DFT results

formula & symmetry & method & remark & ΔH_mix relative to MgLa2SiO6 (I4/m) and MgIn2SiO6 (I4/m) [meV/atom] \\
\hline
MgLaInSiO6 & I-4, tetragonal & HSE06 & doubtful: the cell and its end members may not have kept one structure & 10.49 \\